1. the reaction CoCl* + H* → Co* + HCl* on Si-terminated CoSi2(111) precovered with 8.1 Cl per nm², 1.12 nm² cell: rev-vdW-DF2 (remark: this method missed its lab check on clean surfaces' barriers; the layer rearranges into a higher form than its reference, and a lower one may exist; only an estimate, as no saddle converged) energy of the transition state less that on the clean surface, both relative to the gas 2.42 eV
2. RuO4* → RuO3* + O* on Ru(0001) precovered with 9.8 O/nm², cell cross-section 1.02 nm^2: RPBE//rev-vdW-DF2 (remark: the saddle has no imaginary mode on a rigid slab; the layer rearranges into a higher form than its reference, and a lower one may exist; it binds differently on the clean surface; the clean surface's value is doubtful) energy of the transition state less that on the clean surface, both relative to the gas 2.44 eV
3. elementary step HCOOH* → CHOH* + O* on CO-covered Rh(111) with 9.9 preadsorbed CO per nm², cell cross-section 1.01 nm^2: r²SCAN+rVV10//rev-vdW-DF2 (remark: the same calculation in rev-vdW-DF2 missed its lab check on clean surfaces' barriers; the barrier may be too high, as the path starts above the reactants' lowest state; the slab's lower magnetic state isn't used; the clean surface's value is doubtful) energy of the transition state less that on the clean surface, both relative to the gas 0.74 eV
4. splitting of Mo(C6H6)(CO)* into Mo(CO)* and C6H6* on the (110) face of molybdenum with preadsorbed oxygen at 8.0 × 10¹⁴ cm⁻², cell cross-section 1.12 nm^2: optB88-vdW//rev-vdW-DF2 (remark: the same calculation in rev-vdW-DF2 missed its lab check on clean surfaces' barriers; the barrier may be too high, as the path starts above the reactants' lowest state; the layer rearranges into a higher form than its reference, and a lower one may exist; only an estimate, as no saddle converged; it binds differently on the clean surface) energy of the transition state less that on the clean surface, both relative to the gas 2.61 eV